Simulation summary

At the DFT-r2SCAN level, a freestanding 0.96-nm-diameter nanowire oriented along the [001] direction of Cu-Al compound CuAl<sub>2</sub> (I4/mcm) (24-atom Al<sub>16</sub>Cu<sub>8</sub> repeat unit) (remark: this method missed its lab check on elements' work functions; partly reconstructed from the ideal cut) shows a work function Φ of 4.38 eV.
According to DFT-r2SCAN, a free-standing 1.07 nm diameter [0001] nanowire of TaN (P-6m2) (24 atoms per repeat, as Ta12N12) (remark: this method missed its lab check on elements' work functions; magnetic here, unlike the bulk, perhaps spuriously) has a work function Φ of 4.39 eV.
According to DFT-r2SCAN, a freestanding 0.41-nm-diameter nanowire oriented along the [110] direction of TaP (tantalum phosphide) (I4<sub>1</sub>md) (4-atom Ta<sub>2</sub>P<sub>2</sub> repeat unit) (remark: this method missed its lab check on elements' work functions; magnetic here, unlike the bulk, perhaps spuriously) has a work function Φ of 4.52 eV.
According to rev-vdW-DF2, CHC* on Ru(0001) (surface cell area 1.02 nm²) (remark: at best metastable in rev-vdW-DF2) has a work function of the adsorbate-covered surface at 9.8 per nm² of 3.81 eV and an average Bader charge per adsorbate at a coverage of 9.8 nm⁻² of -0.52 e.
At the rev-vdW-DF2 level, an adsorbate layer of CH<sub>3</sub>O on NiSi<sub>2</sub>(111) with Si termination (surface cell area 1.15 nm²) (remark: the surface itself rearranges) shows a work function of the adsorbate-covered surface at 8.7 per nm² of 3.61 eV, an average Bader charge per adsorbate at a coverage of 8.7 nm⁻² of -0.80 e, a work function of the adsorbate-covered surface at 9.5 per nm² of 3.32 eV and an average Bader charge per adsorbate at a coverage of 9.5 nm⁻² of -0.80 e.
According to rev-vdW-DF2, an adlayer of atomic Cl on Si/Ti-terminated C54-TiSi2(131) (axes a < b < c) (1.11 nm² cell) (remark: the surface itself rearranges; at best metastable in rev-vdW-DF2; a forced packing, past saturation) has a work function of the adsorbate-covered surface at 11.8 per nm² of 5.78 eV and an average Bader charge per adsorbate at a coverage of 11.8 nm⁻² of -0.61 e.
At the RPBE on rescaled r²SCAN geometries level, a freestanding 0.98-nm-diameter nanowire oriented along the [110] direction of Ru-Al compound RuAl (Pm-3m) (24-atom Al<sub>12</sub>Ru<sub>12</sub> repeat unit) (remark: this method missed its lab check on elements' work functions) shows a work function Φ of 4.28 eV.
According to RPBE//r²SCAN+rVV10, the Ni(111) surface carrying 14.4 adsorbed sulfur atoms per nm², with no termination before adsorption (0.62 nm² surface cell) (remark: a rebuilt layer, which a real surface needn't reach; its electronic state is in doubt; r2SCAN+rVV10 missed its lab check on level shifts) has a Φ of 5.09 eV and a work-function difference, modified minus unmodified surface of 0.17 eV.